{"compound": "TaN", "space_group": "P63/mmc", "method": "PBEsol", "remark": "doubtful: it includes the strain energy of another functional's geometry", "formation energy [eV/atom]": -1.15, "measured": "TaN (phase not stated): formation enthalpy = -252.4 kJ/mol (298 K)"}
{"compound": "CrAl5", "space_group": "P6322, #182", "system": "+1.5% biaxial strain parallel to (0001)", "method": "MACE-MPA-0 (machine-learned potential)", "volume [Å³/atom]": 15.0}
{"compound": "RuNiCu2", "space_group": "Cm", "method": "PBE", "net magnetic moment [μB/atom]": 0.14}
{"compound": "Ca2TiRuO6", "space_group": "P4/mmm", "method": "PBE", "calculated band gap [eV]": 0.00}